Ca6Mg5Ag (Cmmm) by DFT (r2SCAN) → L* value 81, colour parameter a* -1, CIELAB yellow-blue coordinate b* 1, chroma (C*_ab) 2
TiTa3V8 (No. 156) by DFT (r2SCAN) → unscreened Drude plasma energy 2.48 eV, lowest of the three principal unscreened plasma energies 2.22 eV, lowest-energy plasmon 20.27 eV, solar absorptance of an opaque sample 37 %, daylight transmittance of a 10 nm film 11 %, width of the photon-energy range with hyperbolic dispersion 0.00 eV
Bi3AlS6 (No. 36) by r2SCAN+rVV10 → ratio of bulk to shear moduli (K/G) 3.01, longitudinal sound velocity 3.89 km s⁻¹, shear sound velocity 1.87 km s⁻¹, average elastic wave velocity v_m 2.10 km s⁻¹, θ_Debye 215 K, κ_ph,min 0.50 W/mK
Sb5Se8 (F-43m) by r2SCAN+rVV10 → 5s orbital population per Sb atom (occupied states) 1.9, DOS-weighted average of E − E_F over occupied Sb 5s states -8.96 eV, 5p orbital population per Sb atom (occupied states) 2.5, 4p orbital population per Se atom (occupied states) 4.5, DOS-weighted average of E − E_F over occupied Se 4p states -3.07 eV
wulfenite (lead(II) molybdate) by r2SCAN shifted to the HSE06 gap → n(E ⊥ c) at 589 nm 2.39, refractive index along the c axis at 589 nm 2.29; vs experimental value: refractive index = 2.4 (wulfenite, at 589 nm, in the basal plane), refractive index = 2.304 (wulfenite, single crystal, at 589 nm, along c)
ScHfWO6 (P42nm) by hybrid DFT (HSE06) → theoretical smallest valence-to-conduction band separation at the same k-point 1.91 eV
AgMnOTe (No. 129) by DFT (r2SCAN) → unsigned on-site spin magnetic moment (Mn, w/ SOC) 3.73 μ_B
C12H12F6N2O4Si (No. 14) by r2SCAN+rVV10 → 2p orbital population per C atom (occupied states) 2.7, centroid of the occupied C 2p PDOS (E_VBM = 0) -4.47 eV, 2p orbital population per O atom (occupied states) 4.7, centroid of the occupied O 2p PDOS (E_VBM = 0) -2.99 eV, 2p orbital population per F atom (occupied states) 5.7, centroid of the occupied F 2p PDOS (E_VBM = 0) -2.57 eV
CdMoO2(PO4) (No. 14) by r2SCAN+U → CBM effective mass 37.00 m0
Mg4Pt3Au (No. 166) by DFT (r2SCAN) → closest Mg–Pt contact distance 2.71 angstrom, closest Mg–Au contact distance 2.76 angstrom
Zr2Se3S (Pmn21) by r2SCAN+rVV10 shifted to the HSE06 gap → RI (long-wavelength limit) 3.12, electronic contribution to the dielectric constant 9.75, refractive index at 589 nm 4.13, static electronic birefringence 0.583, 589 nm birefringence 1.160, E_onset (direct absorption, α = 1/μm) 1.82 eV
Na3Sr2NpS6 (No. 12) by r2SCAN+rVV10 → magnetization M 0.0 μ_B/atom
La3Pt8Ge (No. 160) by DFT (r2SCAN) → real part ε_1 of the complex permittivity for 633 nm light 7.6, dielectric loss factor ε″ at 633 nm wavelength 23
Ag2Ga3Al3 (No. 12) by DFT (r2SCAN) → average Bader charge of Ag -0.62 e, average Bader charge of Ga -0.28 e, average Bader charge of Al 0.70 e
Sr3CoRhO6 (C2/c) by r2SCAN+U shifted to the HSE06 gap → RI (long-wavelength limit) 2.22, electronic contribution to the dielectric constant 4.92, refractive index at 589 nm 2.15, static electronic birefringence 0.240, 589 nm birefringence 1.234, E_onset (direct absorption, α = 1/μm) 1.84 eV
KTl2InF6 (No. 87) by hybrid DFT (HSE06) → theoretical E_g 5.2 eV
Ba2ZnBiP (No. 11) by r2SCAN+rVV10 → stiffness matrix element C11 44.9 GPa, stiffness matrix element C12 17.2 GPa, stiffness matrix element C13 21.4 GPa, stiffness matrix element C22 78.6 GPa, stiffness matrix element C23 22.5 GPa, stiffness matrix element C33 53.0 GPa
RhPt6Cu5 (No. 71) by DFT (r2SCAN) → volume-normalized absorption cross section of a small nanosphere in water (400–700 nm) 15 μm²/μm³, volume-normalized absorption cross section of a small nanosphere in water (700–1350 nm) 2.5 μm²/μm³
GdAuIn (No. 189) by DFT (r2SCAN) → stiffness matrix element C11 143 GPa, stiffness matrix element C12 47.8 GPa, stiffness matrix element C13 84.0 GPa, stiffness matrix element C33 100 GPa, stiffness matrix element C44 57.1 GPa
CsSrNbSe4 (No. 11) by r2SCAN+rVV10 → abs(C_Q) for Sr 28.1 MHz, maximum strontium nuclear quadrupole resonance (NQR) frequency 4.59 MHz, principal component of the electric field gradient at the niobium site -3.10 ×10²¹ V/m², η_Q(Nb) 0.65, abs(C_Q) for Nb 24.0 MHz, maximum niobium nuclear quadrupole resonance (NQR) frequency 3.86 MHz
Ra2NiWO6 (No. 225) by r2SCAN+U → E_f -2.5 eV atom⁻¹
Y5In2Bi (No. 140) by DFT (r2SCAN) → Y 4d contribution to N(E_F) in states per eV per Y atom 0.94, In 5s contribution to N(E_F) in states per eV per In atom 0.013, In 5p contribution to N(E_F) in states per eV per In atom 0.19, Bi 6s contribution to N(E_F) in states per eV per Bi atom 0.004, Bi 6p contribution to N(E_F) in states per eV per Bi atom 0.049
MgZn(SO4)2 (No. 14) by GW (G0W0@r2SCAN) → theoretical smallest valence-to-conduction band separation at the same k-point 8.56 eV, QP weight at the VBM 0.81, spectral weight of the quasiparticle peak at the CBM 0.86, theoretical band gap including spin-orbit coupling 8.40 eV, theoretical direct gap E_g,dir with spin-orbit coupling included 8.56 eV
ZrNb3(PO4)6 (R3) by DFT (r2SCAN) → effective DOS N_v (T = 300 K) 5.5e+20 per cm³